Simulation summary

DD-r2SCAN predicts that a nearest-neighbor La_Al–O_i pair in corundum (aluminium oxide) (lowest-energy configuration for each charge state) (remark: not checked against measurements) has a relaxation volume of the defect with charge +1, electron chemical potential at the VBM of 26.9 Å3 and a relaxation volume (charge state +1, electron reservoir at the CBM) of 34.9 Å3. r2SCAN+rVV10 gives a single Si atom adsorbed on Au(100) (remark: not checked against measurements) an adatom adsorption energy E_ads (gas-phase atom as zero, negative if bound) of -5.187 eV. harmonic transition-state theory on optB88-vdW//rev-vdW-DF2 predicts that the reaction Ru(C6H6)(chd)* → Ru(cyclo[CCHCHCHCHCH])(chd)* + H* on Al/Ru-terminated RuAl(110) (chd: 1,3-cyclohexadiene) (remark: the same calculation in rev-vdW-DF2 missed its lab check on barriers) has a base-10 logarithm of the forward reaction rate constant in s⁻¹ at 200 °C of 11.3, a base-10 logarithm of the forward reaction rate constant in s⁻¹ at 300 °C of 11.5, a base-10 logarithm of the forward reaction rate constant in s⁻¹ at 400 °C of 11.6 and a log10 of the reaction probability per gas-surface collision at 300 °C of 0.0. r2SCAN+rVV10 on rescaled r2SCAN geometries predicts that the V_B–C complex in TaB2 (tantalum diboride) (space group P6/mmm, hexagonal) (nearest neighbors of C: 3 B) (remark: not checked against measurements; the real crystal is probably full of vacancies, unlike this ideal one) has a ZPE-uncorrected E_bind(C_i–vacancy) with attraction taken as positive of 2.29 eV and an Eb(C–vacancy) for interstitial C (positive = bound, incl. r²SCAN ZPE) of 2.35 eV. GGA-PBEsol gives a (110) superlattice of perovskite SrTiO3 and SrZrO3 (2 and 2 cation planes in turn, stress-free, space group Pc, pseudocubic axes a ≤ b) (remark: not checked against measurements) a unit-cell edge length a of 3.985 angstrom, a b-axis lattice constant of 3.985 angstrom, a lattice parameter c of 4.040 angstrom, a volume per f.u. of 64.16 Å3 and a mean bridging-anion bond angle between neighbouring octahedra of 160.7 degrees. HISS gives the point defect La_Hf in ordered Hf0.5Zr0.5O2 (space group Pc, monoclinic) (net magnetization 3 μB (q = +2), 2 μB (q = +1)) (remark: the same atoms are lower as another defect; the spin is unsure; such values missed their lab check) a classical (Franck-Condon) emission energy for radiative electron capture at charge +2 of 4.16 eV. HISS gives carbon substituting for oxygen near the interface of amorphous Al2O3 on amorphous In3GaZn2O8 (depth in a-Al2O3 = 0.3 Å, relative to interface 1) (remark: one site in one model; a metastable level in HSE06; includes a wider rearrangement of the stack; the same calculation in HSE06 missed its lab check) a trap energy ET − EV for the +3/+2 transition, with respect to the a-In3GaZn2O8 valence band of 2.61 eV and a trap energy ET − EV for the +1/0 transition, with respect to the a-In3GaZn2O8 valence band of 2.72 eV. PBEsol ΔSCF on r2SCAN+rVV10 geometries predicts that an O atom (bonded to C, and to Hf of the surface; accepting an H bond from O) of intact adsorbed hexafluoroacetylacetone (enol) on fluorinated m-HfO2(001) with 7.6 bridging F/nm² (adsorbed at a surface density of 0.95 × 10¹⁴ per cm²) (remark: its lab check passed, but had no case like this; one of several forms of this termination; the surface is metastable, as it has a lower form; at best metastable, as a reacted form is lower) has an O 1s binding energy (referenced to the vacuum level of the adsorbate-free surface, calibrated to one measured line) of 537.36 eV and an EB(O 1s) − EB(substrate O 1s) of 0.84 eV. HSE gives interstitial O near the interface of amorphous HfO2 on amorphous InGaZnO4 (1.1 Å into the amorphous InGaZnO4 from interface 1, bonded to 1 Hf + 1 O + 1 Zn at charge +2, bonded to 2 In + 1 Zn at charge -2, Fermi level at the VBM of amorphous InGaZnO4, against O2 molecules) (remark: one site in one model; the defect moves or rebonds away from this site; not checked against measurements) a formation energy of the 0 charge state of 0.83 eV. ωB97M-V/SMD//B3LYP-D4 predicts that the aqueous-phase oxidation of Zn(OH)(H2O)2-SeH (a model cluster for ZnSe) with H2O2 at the Zn-Se bond (pathway other than the lowest located, oxidation via two or more elementary steps, 3 additional waters treated explicitly, 1 molar etchant) (remark: this method missed its lab check; rough, as a constrained structure stands in for a saddle; probably too high, as this functional overestimates saddles with a long O-O bond; the metal has fewer neighbors than in many solids, so may react far more easily than its film; the metal may hold too few waters; ωB97M-V's barriers on metals are below measured ones) has an overall free-energy barrier ΔG‡ (25 °C, largest climb from the reactants or any earlier minimum) of 118.7 kJ mol⁻¹. LAK on r2SCAN geometries predicts that the nearest metal to an H on metal at an O vacancy holding one H (charge -1; with two electrons trapped on metals) in In2O3 in the amorphous phase (remark: such values missed their lab check, which had only other elements; a learned potential made the glass; most sites may ionize in a larger cell; some sites aren't minima in HSE06; some sites include a lasting rearrangement of the glass; most sites are probably less stable than at charge +1) has a mean magnitude of the ¹¹⁵In quadrupolar coupling constant C_Q over 9 sites where that atom is In of 284 MHz, a lower end of the range of ¹¹⁵In C_Q magnitudes at 9 indium sites of 139 MHz, a largest absolute ¹¹⁵In quadrupole coupling constant C_Q among 9 sites where the atom is In of 437 MHz, a variability (1 SD) in the magnitude of the ¹¹⁵In QCC (C_Q) across 9 In-occupied sites of 98 MHz, a mean ¹¹⁵In abs(C_Q), 4 sites bonded to 4 O and 1 H of 306 MHz and a mean ¹¹⁵In abs(C_Q), 4 sites bonded to 5 O and 1 H of 281 MHz. r2SCAN + harmonic transition-state theory predicts that oxygen vacancy near the HfO2/GaAs(110) interface (0.0 Å into the GaAs from interface 1, the upper (110) face of GaAs against HfO2, total charge +1, reaction: H in the O vacancy → the vacancy + H on a nearby anion) (remark: one path at one site in one model; only H's modes are counted; no tunnelling; not checked against measurements) has a forward kinetic isotope effect, kH/kD, at 125 °C of 1.7, a forward kinetic isotope effect, kH/kD, at 400 °C of 1.5, a hydrogen/deuterium rate ratio of the back reaction at 125 °C of 5.0 and a hydrogen/deuterium rate ratio of the back reaction at 400 °C of 2.6. PBEsol on HSE06 geometries predicts that Al on B's site next to Si on B's site in h-BN (space group P63/mmc) (at the measured lattice, charge 0, spin 1/2, about C1 symmetry) has a total spin-up minus spin-down population of the Al atoms of 0.00 electrons, a total spin-up minus spin-down population of the B atoms of 0.13 electrons, a total spin-up minus spin-down population of the N atoms of 0.31 electrons and a total spin-up minus spin-down population of the Si atoms of 0.55 electrons. r²SCAN gives TiN (space group Fm-3m) (in shear on (111) along [1-10], other stresses relaxed) (remark: past the first instability in r2SCAN) a ρv² of the slowest elastic wave under 21% shear strain of 44.5 GPa. ωB97M-V/SMD//B3LYP-D4 predicts that the first intermediate in the aqueous cleavage of the Hf-N bond of HfF3-NHHf(OH)3 (a cluster model of the oxidised surface of a nitride of Hf) by HF2⁻ (3 further explicit waters, etchant at 1 mol/L, a path on which the metal first binds the new group; at this point: with the bond whole and a new group other than water on the metal) has a bond order (Wiberg) of the Hf–N linkage to the departing fragment of 0.41, an IAO net charge q(Hf) of the central atom of 1.83 e, a net atomic charge of the leaving N from IAO population analysis of -0.98 e and a Wiberg bond order of the new Hf–O bond of 0.61. transition-state theory on rev-vdW-DF2//r2SCAN+rVV10 predicts that the reaction Y-O-H* + SiCl4 → Y-O-SiCl3* + HCl (next cycle's ligand exchange; following O-H* + YCp3 → O-Y(C5H5)2* + CpH and then O-Y(C5H5)2* + H2O → O-Y(C5H5)(OH)* + CpH and then O-Y(C5H5)(OH)* + H2O → O-Y(OH)2* + CpH; the grafted Y is bonded to three O and one OH of the surface) on (101)-oriented alpha-cristobalite SiO2 with a silanol number of 4.9 OH/nm2 (all single silanols) (cell area 1.63 nm²) (remark: r2SCAN+rVV10 missed its lab check on barriers; a barrierless path may exist; a higher saddle may lie on the way; a surface group had already gained or lost an atom, unlike in the equation; the starting fragment isn't quite the equation's) has a log10 of the gas-surface reaction rate per available site (s⁻¹) at a reactant partial pressure of 1 Torr and 200 °C of 3.8, a log10 of the gas-surface reaction rate per available site (s⁻¹) at a reactant partial pressure of 1 Torr and 300 °C of 3.3, a log10 of the gas-surface reaction rate per available site (s⁻¹) at a reactant partial pressure of 1 Torr and 400 °C of 2.9, a decadic logarithm of the unimolecular rate constant (s⁻¹) for reaction of the adsorbed complex at 100 °C of 5.4, a decadic logarithm of the unimolecular rate constant (s⁻¹) for reaction of the adsorbed complex at 200 °C of 7.1 and a decadic logarithm of the unimolecular rate constant (s⁻¹) for reaction of the adsorbed complex at 300 °C of 8.2. ωB97X-D3(BJ) predicts that the TS of the protolysis BCl3(g) + CH3CH2OH(g) → BCl2OCH2CH3(g) + HCl(g) (on the singlet surface) has a length of the breaking B–Cl bond of 2.33 angstrom, a B–Cl Mayer BO (bond being broken) of 0.55, a length of the breaking H–O bond of 1.20 angstrom, a H–O Mayer BO (bond being broken) of 0.41, a r_B–O (forming bond) of 1.47 angstrom and a BO_Mayer(B–O) of the forming bond of 0.96. B3LYP-D4/C-PCM predicts that the aqueous cleavage of the Si-O bond of SiF3-OAl(OH)3⁻ (a cluster model of a silicate of Al) by HF with H3O⁺ (reactants plus 3 explicit H2O, preformed etchant complex conc. 1 M, associative mechanism) (remark: this method missed its lab check; the metal has fewer neighbors than in many solids, so may react far more easily than its film; the metal may hold too few waters; forms with a further bridge, which can be much lower, were left out) has a free energy difference at 25 °C between the two points that fix the ωB97M-V barrier (upper minus lower) of 43.5 kJ mol⁻¹. transition-state theory on RPBE//r2SCAN+rVV10 predicts that the etch step (*N)3Si(NH2) + HF(g) → (*N)2SiF(NH2) + *NH (HF breaking the Si-N back bond) on β-phase Si3N4 (10-10) surface functionalized with NH2 at 4.5 groups/nm² and NH at 4.5 groups/nm² (cell area 1.32 nm²) (remark: r2SCAN+rVV10 missed its lab check on barriers; a higher saddle may lie on the way) has a log10 of the forward rate per vacant site (s⁻¹) from the gas at a reactant partial pressure of 1 Torr and 250 °C of -9.1, a log10 of the forward rate per vacant site (s⁻¹) from the gas at a reactant partial pressure of 1 Torr and 600 °C of -4.4, a decadic logarithm of the barrier-crossing rate constant in s⁻¹ from the adsorbed state at 25 °C of -15.7, a decadic logarithm of the barrier-crossing rate constant in s⁻¹ from the adsorbed state at 250 °C of -3.5 and a decadic logarithm of the barrier-crossing rate constant in s⁻¹ from the adsorbed state at 600 °C of 3.0. r2SCAN ΔSCF on HSE06 geometries predicts that a Si atom (bonded to 2 Si at 2.35 to 2.41 Å and 1 Ge at 2.40 Å; 2.1 Å from the defect's centre; 6.2 Å into the Si0.5Ge0.5 from the interface) at a Ge vacancy (charge -1; spin moment 1 μB; 4.9 Å into the Si0.5Ge0.5 from the interface) in a stack of Si0.5Ge0.5 grown pseudomorphically on Si(001) (remark: atoms' shifts narrowly missed their lab check; one small model of the interface; the mean of any spin-split line; includes a move of the unpaired electrons, which photoemission may not show; the frozen core made Si's shifts 12% too large in test molecules) has a Si 2p core-level shift (CLS) referenced to the same atom in the defect-free cell of -0.82 eV. non-spin-polarized r2SCAN+rVV10//rev-vdW-DF2 in VASP predicts that the reaction NH* + O* → OH* + N* on Ni2Al3(10-11) (remark: the same calculation in rev-vdW-DF2 missed its lab check; these minima needn't be the lowest) has a forward activation energy from the local minimum immediately preceding the transition state of 0.659 eV and an intrinsic reverse barrier from the local minimum adjoining the transition state on the product side of 1.718 eV. GGA-PBEsol predicts that C on S's site next to Mo on W's site in 2H-WS2 (space group P63/mmc) (2H polytype, at the measured lattice, charge 0, Cs symmetry, local vibrational mode: the 2nd highest of 5) has a harmonic wavenumber of 635 cm⁻¹. HSE predicts that a nearest-neighbor Li_Ga–H_i pair in β-gallia (charge +1, spin 1, on the Ga site with 4 O at a mean 1.84 Å, about Cs symmetry, nucleus: O with 3 Ga at 1.85 to 2.01 Å, 2.44 Å from the atom with the most spin, mean of 2 alike) has an isotropic hyperfine interaction with the oxygen-17 nucleus of -20.6 MHz, a uniaxial hyperfine constant b of the oxygen-17 nucleus (A∥ = a + 2b) of -14.0 MHz, an eQV_zz/h at the ¹⁷O nucleus of 2.81 MHz, an asymmetry parameter η of 0.11, a net unpaired spin inside the atomic Voronoi polyhedron of 0.160 electrons and a local s-channel spin population (PAW-sphere projection) of 0.006 electrons. r²SCAN predicts that V_O + H near the interface of a-ZrO2 on a-Al2O3 (depth in a-Al2O3 = 1.9 Å, relative to interface 1) (remark: one site in one model; one charge is only metastable; the passivant doesn't stay bonded at the defect; includes a wider rearrangement of the stack; the same calculation in HSE06 missed its lab check) has a trap energy ET − EV for the +3/+2 transition, with respect to the a-ZrO2 valence band of 4.19 eV. r2SCAN+rVV10 predicts that SiH3(NMe2) adsorbed on hydroxylated monoclinic ZrO2(001), with 7.5 bridging OH per nm² (molecularly adsorbed at 0.93 per nm²) (remark: not checked against measurements; at best metastable, as a reacted form is lower in r2SCAN+rVV10) has an adsorption energy E_ads (negative = exothermic) of -0.91 eV. HSE06 ΔSCF on r2SCAN geometries predicts that an O atom (neighbours Ga at 1.93 Å (which has 4 O), In at 2.14 Å (4 O), Ga at 2.22 Å (5 O), In at 2.24 Å (5 O)) in amorphous In-Ga-O with In:Ga = 3:1 (quenched structure 7, no defects) (remark: not checked against measurements; a learned potential made the glass) has an O 1s core-level binding energy shift relative to the O average in the defect-free film of 0.52 eV. r2SCAN+rVV10 gives the etch step (*Si)2(*SiH)SiH + H(g) → (*Si)(*SiH)SiH2 + *Si• (H• breaking the Si-Si back bond; biaxially strained by +2%) on H-terminated Si(100)-(2×1) (one H per dimer atom) (cell area 1.23 nm²) a ZPE(product) − ZPE(separated reactants) of 0.19 eV. GGA-PBEsol gives diffusion of the pair of substitutional Sb and a vacancy on Si sites along the (131) twin boundary in C54 TiSi2 (with a the shortest axis and c the longest) (remark: not checked against measurements) an E_segr vs the same defect in bulk TiSi2 (<0 = bound) of -1.30 eV. rev-vdW-DF2 predicts that Ni(dmap) adsorbed on Ni/Si-terminated NiSi(111) precovered with 13.0 Si per nm² (1.54 nm² cell, dmap: 1-dimethylamino-2-propoxide) (remark: the surface itself rearranges; the search may have missed a lower arrangement of the layer) has a shortest adsorbate-to-substrate Ni–Si bond distance of 2.22 angstrom, a shortest adsorbate-to-substrate O–Si bond distance of 1.68 angstrom, a longest C–C bond in the adsorbed species of 1.53 angstrom, a d(C–O) in the adsorbate of 1.43 angstrom, a d(Ni–N) in the adsorbate of 2.10 angstrom and a longest intra-adsorbate C-N bond length of 1.49 angstrom. LAK ΔSCF on r2SCAN geometries predicts that a hydroxyl's O at interstitial H (charge +1) in a-InGaZnO (In:Ga:Zn = 1:1:2) (remark: a learned potential made the glass; some sites include a lasting rearrangement of the glass) has a 1σ scatter in ΔEB(O 1s) over 34 sites of 0.41 eV. LAK with a full core hole on r2SCAN geometries gives the mean spectrum of 56 random O atoms in amorphous Ga-Zn-O with Ga:Zn = 1:5 (pristine, broadened by 1 eV, energies aligned to the experimental peak of ZnO) (remark: such values missed their lab check; a learned potential made the glass) a rising-edge energy at 0.25 Mb in the O K-edge absorption spectrum of 532.10 eV, an O K-edge XAS centroid (528–548 eV) of 538.55 eV and an O K-edge absorption peak energy (single peak) of 534.8 eV. HSE gives a nearest-neighbor Mn_Ga–Si_Ga pair in α-gallium mononitride (charge +1, spin 2, about Cs symmetry, nucleus: Mn with 4 N at 1.94 to 2.09 Å, part of the defect and with the most spin) (remark: transition-metal guests' couplings missed their lab check; the orbital term is left out, and may be large) a ⁵⁵Mn isotropic hyperfine coupling constant of -92.7 MHz and a ⁵⁵Mn anisotropic hyperfine coupling b (A∥ = a + 2b) of 21.0 MHz.